First-principles data

DFT-PBEsol gives tetragonal Ba2CdSe2F2 (P-4m2) a bulk modulus of 50 GPa.
DFT-PBEsol predicts that trigonal LaZrCo2Si2 (P-3m1) (-3% biaxial strain in the (0001) plane) has a lowest optical phonon at the zone centre (negative if imaginary) of 80.13 cm⁻¹.
HISS predicts that Cd3Pd3Zn2 (Immm) has a volume of 16 Å³/atom.
hybrid DFT (HSE06) predicts that trigonal AuPt2 (P-3m1) (on the lattice of IrPt2) has a density of states within about 0.2 eV of the Fermi level of 0.793 states/eV per atom and a mean Fermi velocity of 7.101 10⁵ m/s.